Simulation summary

Crystal & Symmetry & Theory & Lowest optical-branch frequency at the BZ center (negative for an imaginary mode) [cm-1] \\
\hline
WMo2Si6 & C222 & PET-MAD-S 1.6 (machine-learned potential) & 167.6 \\
ordered GeTe$_{0.5}$Se$_{0.5}$ & Pmc2$_1$, No. 26 & rev-vdW-DF2 & 20.76 \\